{"compound": "dissociation of adsorbed SiH2CH3 into adsorbed CH3 and SiH2 on Ni/Si-terminated NiSi(010) (lattice parameters b < a < c)", "method": "rev-vdW-DF2", "C-Si bond length in the transition state (breaking bond) [angstrom]": 2.18, "ν‡ (magnitude of the imaginary frequency, fixed slab) [1/cm]": 199, "Q_ads^TS (Bader, net) [e]": -0.25, "ZPE correction to E_a,fwd [eV]": -0.01}
{"compound": "elementary step SiICH3* → CH3* + SiI* over silicon-terminated ZrSi2(021) indexed with c < a < b", "method": "rev-vdW-DF2", "C-Si bond length in the transition state (breaking bond) [angstrom]": 2.26, "ν‡ (magnitude of the imaginary frequency, fixed slab) [1/cm]": 222, "Q_ads^TS (Bader, net) [e]": -0.53, "ZPE correction to E_a,fwd [eV]": -0.04}
{"compound": "surface reaction cyclo[C(CH2CH3)(SiCl)CHCHCHCH](ads) → EtCp(ads) + SiCl(ads) on CoSi2(110) with mixed Co/Si termination", "method": "rev-vdW-DF2", "C-Si bond length in the transition state (breaking bond) [angstrom]": 2.92, "ν‡ (magnitude of the imaginary frequency, fixed slab) [1/cm]": 112, "Q_ads^TS (Bader, net) [e]": -0.51, "ZPE correction to E_a,fwd [eV]": -0.04}
{"compound": "step SiF2CH3* → CH3* + SiF2* on the tetragonal polymorph of MoSi2, (110) facet, Mo/Si-terminated", "method": "rev-vdW-DF2", "C-Si bond length in the transition state (breaking bond) [angstrom]": 2.20, "ν‡ (magnitude of the imaginary frequency, fixed slab) [1/cm]": 203, "Q_ads^TS (Bader, net) [e]": -0.48, "ZPE correction to E_a,fwd [eV]": -0.04}